Computed values

compound, functional, remark, result
bcc Cr(110)/cubic ZnTe(110), r2SCAN+rVV10, this method failed a lab check: work of separation, work of separation 1.85 J/m²
Fm-3m Li2S(110) on F-43m GaP(110), r2SCAN+rVV10 with HSE06 band edges, -, valence offset (film less substrate) -1.71 eV; conduction offset (film less substrate) 0.407 eV